K2PbSn2Se4 [C2/m], (010) surface, 4.2 Å film by PBEsol => ionization energy 4.76 eV
Al$_2$BAs$_3$, slab cut parallel to the (010) plane, thickness ≈ 11 Å, indices referred to the ordered cell by HSE12s => ionization energy 5.09 eV
CsRb$_4$Br$_5$ (cesium rubidium bromide) [#139], (110) surface, d$_{slab}$ = 6.9 Å by PBEsol => ionization energy 5.71 eV
TaMoSe3Te [Cm], sheet, 1 layer by r²SCAN+rVV10 => ionization energy 5.39 eV
AlSb (aluminum antimonide) [#136], (100) surface, d$_{slab}$ = 18.7 Å by optPBE-vdW => ionization energy 5.26 eV; vs measured: AlSb (phase not stated): ionisation energy 5.22 eV (photothreshold)
NpCl$_3$ (neptunium chloride) [#176], (0001) surface, d$_{slab}$ = 4.2 Å by LDA+U+SOC => ionization energy 6.44 eV
CdHgS$_2$ (cadmium mercury sulfide), slab cut parallel to the (100) plane, thickness ≈ 10 Å, indexed as {110} in the underlying cubic cell, Se substituted for the outermost S by r2SCAN => ionization energy 5.66 eV
TiSnPt$_2$Se$_8$ (titanium tin platinum selenide), isolated sheet by HSE03 => ionization energy 5.74 eV
lonsdaleite Si (10$\bar{1}$1) surface, H-terminated 7.3 Å slab by LDA => ionization energy 4.87 eV
Ag$_2$HfCl$_6$ (silver hafnium chloride), neutral Cl-site vacancy (VCl) in a sheet, supercell of 36 atoms by HSE06 => ionization energy 5.58 eV
intermetallic BaCuBi (11$\bar{2}$0) surface [#187], d$_{slab}$ = 4.6 Å by HSE06 => ionization energy 3.26 eV
InGa$_3$N$_2$Sb$_2$ (010) surface [#8], d$_{slab}$ = 7.6 Å by r²SCAN+SOC => ionization energy 4.97 eV
SrAg$_2$Te$_2$ (strontium silver telluride) [#164], (10$\bar{1}$1) surface, d$_{slab}$ = 14.2 Å by r2SCAN => ionization energy 4.53 eV
K$_2$S$_2$O$_5$ (010) surface [#11], d$_{slab}$ = 12.3 Å by HISS => ionization energy 6.90 eV
MgSnN$_2$ (magnesium tin nitride) [#122], (110) surface, d$_{slab}$ = 6.8 Å by TPSS => ionization energy 5.08 eV
Pb$_3$CdSSe$_3$ [#44], isolated sheet, layer count 2 by optB86b-vdW (remark: doubtful) => ionization energy 4.69 eV
θ-Al$_2$O$_3$ (001) surface [#12], d$_{slab}$ = 10.9 Å by PBEsol+D3(BJ) => ionization energy 6.60 eV
Pb$_5$Se$_4$Te (110) surface [#139], d$_{slab}$ = 12.4 Å by HISS => ionization energy 4.84 eV
In$_2$PbF$_4$ (indium lead fluoride), isolated sheet by HSE06 => ionization energy 5.67 eV
NaLiZnSe2 [C2/m], (010) surface, 6.1 Å film by r2SCAN => ionization energy 4.77 eV
In$_3$AlAs$_4$ (indium aluminum arsenide) [#156], (11$\bar{2}$0) surface, d$_{slab}$ = 6.3 Å by r²SCAN+rVV10 => ionization energy 5.51 eV
Cs$_2$SeF$_4$Cl$_2$ (101) surface [#87], d$_{slab}$ = 5.8 Å by HISS+SOC => ionization energy 7.15 eV
Y$_3$Sc$_2$InN$_6$ (yttrium scandium indium nitride) [#65], (010) surface, d$_{slab}$ = 7.1 Å by HSE06 => ionization energy 3.86 eV
Rb$_2$NiSb$_2$ (rubidium nickel antimonide) [#63], (100) surface, d$_{slab}$ = 14.7 Å by LDA => ionization energy 2.85 eV
Cd$_2$HgS$_2$Se (100) surface [#36], d$_{slab}$ = 12.6 Å by HISS => ionization energy 6.59 eV
PbSn$_2$Te$_3$ (lead tin telluride) [#71], (100) surface, d$_{slab}$ = 4.5 Å by HSE06 => ionization energy 4.78 eV
Pd$_2$Se$_3$ (palladium selenide), neutral Se antisite on the Pd site (SePd) in a sheet, supercell of 20 atoms by HLE16 => ionization energy 6.25 eV
NaLuSe$_2$ (sodium lutetium selenide) [#166], (11$\bar{2}$0) surface, d$_{slab}$ = 4.0 Å by LDA => ionization energy 5.83 eV
Cs$_2$VF$_4$ (cesium vanadium fluoride) [#139], (100) surface, d$_{slab}$ = 4.2 Å by PBEsol (remark: not the ground state) => ionization energy 0.73 eV
MgZn$_2$S$_2$Se (100) surface [#44], d$_{slab}$ = 5.8 Å by r2SCAN => ionization energy 6.04 eV
Cs$_2$CuBrCl$_6$ (100) surface [#139], d$_{slab}$ = 7.5 Å by HSE06 => ionization energy 7.52 eV
RbBeF$_3$ (rubidium beryllium fluoride) [#19], (001) surface, d$_{slab}$ = 6.3 Å by HSE06 => ionization energy 8.79 eV